DFT results

formula, case, theory, remark, log10 of the ratio of the uptake rate on Cu(111) to that on HfO2 at 250 °C
pristine Cu(111) compared to a-HfO2 with a surface OH density of 6.7 per nm², "initial uptake of MoO2Cl2 after the inhibitor 3-hexyne (100 Pa; a layer with a one-molecule gap in each cell wherever it stays), precursor gas at 10 Pa", transition-state theory on r2SCAN+rVV10 (no better than guessing on published processes), "this method missed its lab check on sticking probabilities; first steps on ideal surfaces, not a film's selectivity; one patch of a glass that a learned potential made; this approach missed its lab check on selectivity; uptake on Cu(111) is rough", 0.0